{"formula": "hexagonal Ta2AlC (0001)/tetragonal Tb2O2Te (102) interface", "xc": "r2SCAN+rVV10", "remark": "this method failed a lab check: work of separation", "ideal work of separation (W_sep) [J m-2]": 1.53}
{"formula": "PdSi on Si(110)", "xc": "r2SCAN with HSE06 band edges", "electron Schottky barrier [eV]": 0.639, "hole Schottky barrier [eV]": 0.480}
{"formula": "delafossite PtCoO2 (0001)/cubic SrTe (100) interface", "xc": "r2SCAN+rVV10", "remark": "this method failed a lab check: work of separation", "ideal work of separation (W_sep) [J m-2]": 2.32}
{"formula": "orthorhombic Ti3P(010)", "sg": "#63", "xc": "PBEsol", "surface energy σ [J m-2]": 2.20}
{"formula": "hexagonal V2WC3", "sg": "#194", "xc": "r2SCAN", "density ρ [g/cc]": 9.50, "energy above the convex hull of competing phases [meV per atom]": 119, "cohesive energy of the solid [eV per atom]": 7.03, "density of states at the Fermi energy [per eV per atom]": 0.42}
{"formula": "tetragonal ZnGa2GeP4", "sg": "#82", "xc": "G0W0 with spin-orbit coupling", "theoretical energy band gap [eV]": 1.77}
{"formula": "tetragonal ordered Mg0.75Zn0.25Te0.125Se0.25S0.625", "sg": "#115", "xc": "r2SCAN", "r2SCAN high-frequency relative permittivity": 4.57}
{"formula": "Fm-3m CaF2(110) on Cc Ga2Se3(010)", "xc": "r2SCAN+rVV10 with HSE06 band edges", "hole barrier from CaF2 into Ga2Se3 [eV]": -4.85, "electron barrier from Ga2Se3 into CaF2 [eV]": 2.58}
{"formula": "tetragonal TaPt2Be", "sg": "#123", "xc": "r2SCAN", "incompressibility [GPa]": 249}
{"formula": "cubic Co2MnSi (111)/rhombohedral CdCl2 (0001) interface", "xc": "r2SCAN+rVV10", "remark": "this method failed a lab check: work of separation", "ideal work of separation (W_sep) [J m-2]": 0.510}
{"formula": "Pnnm CuSe2(010) on Pnma SnSe(100)", "xc": "r2SCAN+rVV10", "remark": "this method failed a lab check: work of separation", "ideal work of separation (W_sep) [J m-2]": 0.374}
{"formula": "R-3m CdCl2(0001) on P-4m2 HgCdTe2(001) [zincblende (100)]", "xc": "r2SCAN+rVV10 with HSE06 band edges", "hole barrier from CdCl2 into HgCdTe2 [eV]": -3.83, "electron barrier from HgCdTe2 into CdCl2 [eV]": 0.594}
{"formula": "cubic GaP (110) grown on cubic CdTe (110)", "xc": "r2SCAN+rVV10 with HSE06 band edges", "hole barrier from GaP into CdTe [eV]": 0.375, "electron barrier from CdTe into GaP [eV]": 1.30}
{"formula": "ML Bi2Se3 supported on TiTe2", "xc": "r2SCAN+rVV10", "unrelaxed separation energy per unit area [J m-2]": 0.248, "height of the monolayer above the substrate surface [Å]": 3.48, "contact work function [eV]": 5.01, "ΔE_vac on adding the sheet [eV]": 0.0398}
{"formula": "B2 TiRe (100)/tetragonal Ba2OTe (001) interface", "xc": "r2SCAN+rVV10", "remark": "this method failed a lab check: work of separation", "ideal work of separation (W_sep) [J m-2]": 1.43}
{"formula": "P4/mmm FePt(100) on R-3c LaAlO3(10-14)", "xc": "r2SCAN+rVV10 with HSE06 band edges", "remark": "this method failed a lab check: a barrier's change between two metals on one substrate", "electron Schottky barrier [eV]": 1.58, "hole Schottky barrier [eV]": 3.67}
{"formula": "Fm-3m PbTe(100) on Fm-3m NaI(100)", "xc": "r2SCAN+rVV10 with HSE06 band edges", "hole barrier from PbTe into NaI [eV]": 1.83, "electron barrier from NaI into PbTe [eV]": -2.26}
{"formula": "trigonal MgBr2 (0001) grown on rock-salt LiF (100)", "xc": "r2SCAN+rVV10 with HSE06 band edges", "hole barrier from MgBr2 into LiF [eV]": 1.44, "electron barrier from LiF into MgBr2 [eV]": -4.95}
{"formula": "trigonal MgBr2 (0001)/orthorhombic Ag2GeS3 (110) interface, coincidence cell 2", "xc": "r2SCAN+rVV10", "ideal work of separation (W_sep) [J m-2]": 0.161, "shortest interatomic distance across the interface [Å]": 3.54, "interface dipole barrier [eV]": -0.0371}
{"formula": "fcc Pt (111)/rhombohedral Al2O3 (0001) interface", "xc": "r2SCAN+rVV10", "remark": "this method failed a lab check: work of separation", "ideal work of separation (W_sep) [J m-2]": 1.79}
{"formula": "P63/mmc Co(0001) on Fm-3m CdF2(111), fit 2", "xc": "r2SCAN+rVV10", "remark": "this method failed a lab check: work of separation", "ideal work of separation (W_sep) [J m-2]": 0.966}
{"formula": "tetragonal PbHf2O6", "sg": "#136", "case": "partner: Ag(001)", "xc": "a learned potential, on a structure that it relaxed and DFT didn't", "MLIP work of adhesion Wad with Ag(001) (MLIP-relaxed structure, no DFT relaxation) [J m-2]": 1.38}
{"formula": "InGaSb (In content 37.5%)/InAlAs (In content 50%) heterostructure, coherently strained to (001)-oriented In0.9Ga0.1As", "xc": "HSE06 + spin-orbit coupling", "electron barrier from In0.375Ga0.625Sb into In0.5Al0.5As [eV]": -0.200, "hole barrier from In0.375Ga0.625Sb into In0.5Al0.5As [eV]": 0.958, "theoretical bandgap of In0.375Ga0.625Sb [eV]": 0.362, "theoretical bandgap of In0.5Al0.5As [eV]": 1.12}
{"formula": "hexagonal AlN (10-10) grown on anti-Ruddlesden-Popper Ca4P2O (110), coincidence cell 2", "xc": "r2SCAN+rVV10 with HSE06 band edges", "hole barrier from AlN into Ca4P2O [eV]": -2.44, "electron barrier from Ca4P2O into AlN [eV]": 1.17}